Simulation summary

Within AMSET without the carriers' screening of phonons (r2SCAN's bands fitted to HSE06's, with spin-orbit coupling), MgZn4Se5 in No. 82 (temperature: 600, bands: hse06, carriers: electrons, doping: 19) is found to have a μ_e (AMSET, 600 K) of 118 cm²/Vs, a second-best-axis μ_n at 600 K computed with AMSET of 119 cm²/Vs, a Fröhlich scattering fraction for electrons in the impurity-free crystal at 600 K of 97 %, a polar optical phonon scattering rate of electrons in the pure crystal at 600 K of 87.9 per ps, a μ_e (n = 10¹⁹ cm⁻³, 600 K, AMSET) of 89 cm²/Vs and an AMSET n-type conductivity at 600 K for n = 10¹⁹ cm⁻³ of 143 S/cm.
Within Boltzmann equation in the hybrid HSE06, Ca2BiScO6 in No. 14 is found to have a relative coherence contribution to the lattice thermal conductivity at room temperature (BTE, HSE06) of 12.82 %, a HSE06 anisotropy ratio (max/min) of the lattice thermal conductivity at room temperature of 1.18, a smallest principal value of the lattice thermal conductivity tensor at room temperature (HSE06) of 3.87 W/(m·K), a mean relative phonon linewidth at room temperature (HSE06) of 2.6 % and a HSE06-BTE ⟨κ_l⟩ at room temperature of 4.13 W/(m·K).